## first activated complex formed as H$_{2}$SO$_{4}$ splits the aluminum–oxygen bond of Al(OH)$_{2}$(H$_{2}$O)-OAl(OH)$_{2}$(H$_{2}$O) (a cluster mimicking Al$_{2}$O$_{3}$) in aqueous solution, 3 further explicit waters, etchant at 1 mol/L, its parts already together, a path on which the metal first binds the new group; at this point: Al-O forms
B3LYP-D4/C-PCM results
r(Al–O_leaving): 1.843 Å
imag. freq. (abs. value): 76 cm^-1
length of the forming Al–O bond: 3.024 Å
attack angle relative to the bond to the leaving group: 84 °

## amorphous SiO2 on amorphous InGaZnO4, O atom (bonded to 1 Si at 1.67 Å, 1 Ga at 2.04 Å and 1 In at 2.19 Å; 0.8 Å into the amorphous InGaZnO4 from the interface) in a stack
PBEsol ΔSCF on HSE06 geometries results
remark: atoms' shifts narrowly missed their lab check; one small model of the interface
O 1s binding energy shift relative to the average inside the amorphous InGaZnO$_{4}$: 0.52 eV
initial-state contribution to the O 1s core-level shift relative to the mean line inside the amorphous InGaZnO$_{4}$: -0.12 eV
final-state contribution to the O 1s core-level shift relative to the mean line inside the amorphous InGaZnO$_{4}$: 0.64 eV

## gaseous ZrCl2
ωB97M(2)//PBE0-D3(BJ) results
remark: a ground state's spin is unsure
broken-symmetry (BS) singlet energy referenced to the triplet: 14.6 kJ mol⁻¹

## 4H-SiC (space group P63mc), vacancy of Si next to interstitial O, 4H polytype, charge +1, spin 1/2, on the hexagonal site of Si, about Cs symmetry, nucleus: C with 4 Si at 1.88 to 1.89 Å, 2.89 Å from the atom with the most spin
r²SCAN on HSE06 geometries results
remark: a lower, rearranged state exists
net spin within the atom's Voronoi cell: 0.041 electrons